When I⁺ fragment ion production via e⁻ + CBr₃I → CBr₃ + I⁺ + 2e⁻ in the gas phase is calculated with CCSD(T)//ωB97X-D3(BJ), the Eth (thermochemical, 0 K) is 11.90 eV.
We ran DFT-HSE06 on Cl occupying the oxygen site in a-InGaZnO₄ cooled from the melt at 270 K/ps (O site with d(O–Ga) = 1.83 Å, d(O–Zn) = 2.02 Å and d(O–In) = 2.14, 2.21 Å in the defect-free cell, εF at CBM, μ = ½E(Cl₂) and ½E(O₂)) (remark: a learned potential made the glass; not checked against measurements; one site in one model) and found that its E^f (q = +1) is 2.99 eV.
When CNH(ads) → CN(ads) + H(ads) on RhAl(110) with mixed Al/Rh termination is calculated with optB88-vdW//rev-vdW-DF2 (remark: not checked against measurements), the ΔE_rxn (species adsorbed separately) is -0.10 eV.
When the gas-phase dissociation InMe2(NCO) → InMe(NCO) + CH3 is calculated with PBE0-D3(BJ)//ωB97X-D3(BJ) (remark: not checked against measurements), the bond dissociation energy D_0 is 2.57 eV.
We ran one-shot HSE06 on r2SCAN+rVV10 orbitals and geometries on a free-standing (101) film of 5 cation layers cut from tetragonal (P42/nmc) HfO2 (indexed on a 3.6 × 3.6 × 5.2 Å cell, with 2 H2O taken up on each face per 45 Å² cell) (remark: not checked against measurements; it may have no barrier to the lower form; sensitive to the arrangement of H; only metastable) and found that its ionisation energy minus that of the adsorbate-free film (taken from the bulk valence band edge, mean of both sides) is -0.30 eV.
When the second intermediate in the aqueous cleavage of the Si-Cl bond of SiCl2(OH)-Cl by water (helped by HF) (3 further explicit waters, etchant at 1 mol/L, associative path; at this point: adduct) is calculated with B3LYP-D4/C-PCM, the Si–Cl distance to the leaving group is 2.188 Å.
When the reaction Ga* + F* + C2H6(g) → Ga(C2H5)* + HF(g) at a top Ga atom (originally bonded to 3 F and 2 O) on fluorinated β-Ga₂O₃(010), θ(F) = 11.6 nm⁻² (1.37 nm² supercell) is calculated with r2SCAN+rVV10 (remark: not checked against measurements; the surface is metastable, as it has a lower form), the energy of reaction for ligand uptake is 1.04 eV.
When the gas-phase dissociative ionization e⁻ + HfEt(NMe2)3 → HfEt(NMe2)2 + NMe2⁺ + 2 e⁻ is calculated with ωB97M-V//ωB97X-D3(BJ) (remark: not checked against measurements; a ground state's spin is unsure; the ion is taken intact, though it has a lower isomer), the Eth (thermochemical, 0 K) is 13.10 eV.
When ScIrGe (Pnma) (r2SCAN structure, axes b < a < c) is calculated with DFT-HSE06 (remark: its Fermi surface is small, so slight doping could change this greatly), the areal ballistic conductance for transport normal to the (001) plane is 0.0465 ×10¹⁵ S/m², the areal ballistic conductance for transport normal to the (100) plane is 0.0394 ×10¹⁵ S/m², the areal ballistic conductance for transport normal to the (010) plane is 0.0490 ×10¹⁵ S/m², the areal ballistic conductance for transport normal to the (110) plane is 0.0463 ×10¹⁵ S/m², the areal ballistic conductance for transport normal to the (101) plane is 0.0447 ×10¹⁵ S/m² and the areal ballistic conductance for transport normal to the (011) plane is 0.0508 ×10¹⁵ S/m².
We ran DFT-r2SCAN on the Si-C pair (SiAl–CO) in alpha-aluminium oxide (charge -3, C1 symmetry, local vibrational mode: the 2nd highest of 2) (remark: its lab check passed, but had no case like this) and found that its harmonic wavenumber ν̃ is 964 cm^-1, its harmonic wavenumber for ²⁸Si → ³⁰Si isotopic substitution at the Si atom of the defect is 963 cm^-1 and its harmonic frequency with ¹³C substituted for ¹²C at the defect C atom is 937 cm^-1.
When the gas-phase dissociative ionization e⁻ + SiH3(OtBu) → SiH3 + OtBu⁺ (rearranged) + 2 e⁻ is calculated with ωB97M-V//ωB97X-D3(BJ) (remark: not checked against measurements), the Eth (thermochemical, 0 K) is 10.58 eV.
We ran PW6B95-D3(BJ)//ωB97X-D3(BJ) on the reactant complex of the gas-phase reaction CH3CH2SH + Si(O)(OSiH3)2 → Si(OH)(OSiH3)2(SCH2CH3) (singlet; second reactant: a molecular model of a silanone, which is an Si=O; surface modeled: silica) (remark: not checked against measurements) and found that its enthalpy minus the summed enthalpies of the isolated reactants, all at 298 K is -86.5 kJ/mol.
We ran RPBE on rescaled rev-vdW-DF2 geometries on Si-terminated MnP-type RhSi(011) with As substituted for one Rh atom 0.8 Å below the surface (lattice constants ordered b < a < c, arsenic displaced from the site upon relaxation) (remark: the same calculation in rev-vdW-DF2 missed its lab check on pure metals; metastable, as the impurity lies lower away from the site; reference state: a whole plane shifted sideways, so it may depend on the slab's size) and found that its segregation energy relative to the equivalent site 3.3 Å below the surface (negative if this site is favored) is -1.16 eV.
We ran RPBE + transition-state theory with r2SCAN vibrations on the Al vacancy on Al-terminated L12 Al3Zr(110) (without reconstruction, thermodynamically most stable termination) (remark: the same calculation in r2SCAN missed its lab check on pure metals' adatoms) and found that its log10 D_defect (cm²/s) at 300 °C, ⊥ [001] is -10.3, its log10 [δ_sD_s (cm³/s)] across [001], 100 °C, stoichiometric compound is -26.6, its log10 [δ_sD_s (cm³/s)] across [001], 300 °C, stoichiometric compound is -20.9 and its log10 [δ_sD_s (cm³/s)] across [001], 400 °C, stoichiometric compound is -19.3.
When interstitial Co in zinc-blende AlP (F-43m) (with the pure elements as reservoirs) is calculated with rev-vdW-DF2 with HSE06 band edges (remark: a lower state may be missing; not checked against measurements), the defect formation enthalpy with the Fermi energy at midgap is 1.73 eV and the thermodynamically stable charge state at EF = E_VBM + Eg/2 is 1 e.
When an O vacancy holding one H in amorphous In-Ga-Zn oxide (In:Ga:Zn = 2:1:2) (mean over sites) is calculated with HISS (remark: a learned potential made the glass; not checked against measurements; in r2SCAN it would probably ionise first at some sites), the easiest single-hop barrier for conversion of metal-bound hydrogen to hydroxyl, charge state +1 is 1.48 eV.
We ran ωB97M(2)//PBE0-D3(BJ) on the gas-phase reaction CuCl(N2) → CuCl + N2 (remark: this method missed its lab check) and found that its DH_298 (bond dissociation enthalpy) is 124.7 kJ/mol.
We ran ωB97M-V/SMD//B3LYP-D4 on the second transition state in the aqueous cleavage of the Si-N bond of Si(OH)3-NH2 (a cluster model of silicon nitride) by H3PO4 (3 further explicit waters, etchant at 1 mol/L, associative path; at this point: Si-N breaks) and found that its WBI of the Si–N bond to the leaving group is 0.15, its IAO atomic charge at the Si centre is 1.92 e and its leaving-nitrogen IAO charge is -0.84 e.
When the reaction Si2H6* → 2 SiH3* on Si-terminated C54-TiSi2(111) precovered with 3.7 N(CH3)2 per nm² (supercell area of 1.36 nm²) is calculated with RPBE//rev-vdW-DF2 (remark: an adsorbed state may be short-lived; it may split as it lands; the layer rearranges into a higher form than its reference, and a lower one may exist; the reactant is unbound in this method, so this means little), the Ea from the adsorbed reactant is 1.67 eV.
We ran RPBE//r2SCAN+rVV10 on the reaction C6H13S* → C6H12 + SH* at a full inhibitor layer of hexanethiol (bound by HexSH → C6H13S* + ½ H2; 6.1 per nm²) on clean (110) facet of W (surface cell area 1.48 nm²) (remark: r2SCAN+rVV10 missed its lab check on layers' densities and losses; the reference surface relaxed to a lower form; the saddle may be that of another motion) and found that its kinetic barrier is 1.95 eV.
We ran B2GP-PLYP-D3(BJ)//ωB97X-D3(BJ) on the gas-phase dissociative ionization e⁻ + InEt2 → InEt + C2H5⁺ + 2 e⁻ (remark: not checked against measurements) and found that its Eth (thermochemical, 0 K) is 8.93 eV.
We ran r2SCAN+rVV10 on a substrate-free Hf₀.₅Zr₀.₅O₂ film 6 cation layers thick, cut parallel to the (001) plane of the tetragonal P42/nmc crystal (Miller indices referred to a 3.6 × 3.6 × 5.2 Å cell, alternating Hf and Zr planes, 2 H₂O adsorbed per 26 Å² cell on each surface) (remark: not checked against measurements; it may have no barrier to the lower form; only metastable) and found that its average nearest-neighbour bond length in cation plane 1 counted inwards from the surface (mean of upper and lower faces) is 2.123 Å, its average nearest-neighbour bond length in cation plane 2 counted inwards from the surface (mean of upper and lower faces) is 2.121 Å and its average nearest-neighbour bond length in cation plane 3 counted inwards from the surface (mean of upper and lower faces) is 2.127 Å.
When the O-As pair (OC–AsSi) in 4H-silicon carbide (P6₃mc) (4H polytype, charge +2, spin 1/2, on the hexagonal site of C and the quasi-cubic site of Si, about Cs symmetry, nucleus: C with 4 Si at 1.86 to 1.90 Å, 4.62 Å from the atom with the most spin, mean of 2 alike) is calculated with DFT-HSE06, the ¹³C isotropic hyperfine parameter a_iso is 12.7 MHz, the b(¹³C) (where A∥ = a + 2b) is 1.78 MHz, the spin-up minus spin-down electron count in the atom's Voronoi cell is 0.018 electrons, the s contribution to the site's PAW-sphere spin magnetisation is 0.002 electrons and the p contribution to the site's PAW-sphere spin magnetisation is 0.009 electrons.
When CH₃OH* → CH₃* + OH* on Mo(110) precovered with 7.1 F atoms/nm² (supercell area of 1.12 nm²) is calculated with optB88-vdW//rev-vdW-DF2 (remark: not checked against measurements; the layer rearranges into a higher form than its reference, and a lower one may exist), the ΔE_rxn (species adsorbed separately) is -1.10 eV.
When gaseous AlH2(CF3) is calculated with PBE0-D3(BJ), the Al-H bond distance, center to ligand is 1.575 Å, the Al-C bond distance, center to ligand is 2.030 Å, the intrinsic atomic orbital (IAO) charge of the central Al atom is 0.82 e and the central-atom Al charge from Bader charge analysis is 2.25 e.
We ran scalar-relativistic CCSD(T) on an isolated pair of neutral Fe and Sb atoms (lowest electronic state found, classical scattering by the repulsive part of the potential, by centre-of-mass energy) (remark: not checked against measurements; less sure, as one determinant describes the pair poorly) and found that its transport cross section at 100 eV is 4.48 Å² and its transport cross section at 300 eV is 2.80 Å².
When the aqueous species MoO₃(C₆H₄NO₂)(OH)²⁻ (octahedral, singlet, ligand bound by 1 carboxyl O and 1 ring N; ligand, in any protonation state: picolinate) is calculated with ωB97M-V/SMD//B3LYP-D4 with 12 explicit outer waters, the net IAO charge on the outer-sphere waters is -0.54 e.
When gaseous Ru(EtCp)Et(CO)2 is calculated with ωB97M-V//PBE0-D3(BJ), the ground-state spin multiplicity (2S+1) is 1.
We ran r2SCAN-D4//PBE0-D3(BJ) on the gas-phase reaction Mo(OiPr)4 → Mo(OiPr)3 + OiPr (remark: not checked against measurements; a ground state's spin is unsure) and found that its DH_298 (bond dissociation enthalpy) is 324.7 kJ/mol.
We ran DFT-PBEsol on zinc blende Al₀.₆₇Sc₀.₃₃N in which O replaces 6.25% of the anions and 2.08% of the cation sites are vacant for charge compensation (σ = 0, single SQS configuration, Al₃₁Sc₁₆N₄₅O₃) (remark: not checked against measurements) and found that its relative energy with respect to the wurtzite phase is 113.6 meV per formula unit.
When cubic SiC (3C, F-43m) doped with 7.6×10²⁰ cm⁻³ Sb (1.56% of the C sites) (periodic dopants in the neutral charge state, lattice vectors of the r2SCAN-relaxed undoped host, spin-orbit effects omitted) is calculated with HSE06 on r2SCAN geometries (remark: not checked against measurements), the conduction band edge shift ΔEc on doping (lowest split level) is -0.324 eV, the spectral weight of the lowest sublevel of the split CBM is 32 %, the energy shift on doping of the second-lowest component of the split conduction band minimum is 0.005 eV and the spectral weight of the first excited sublevel of the split conduction band minimum (CBM) is 66 %.
We ran r2SCAN+rVV10 on a neutral Al atom on Si's site in 4H-SiC(0001):H (0.98 nm² supercell) (remark: this method missed its lab check) and found that its segregation energy from the fifth atomic layer to the top atomic layer (negative if favourable) is 0.40 eV, its ΔE_seg from the 5th to the 3rd atomic layer (negative favours segregation) is 0.02 eV and its segregation energy from the fifth atomic layer to the top atomic layer, with that site's H gone to the gas as ½ H2 (negative if favourable) is -0.62 eV.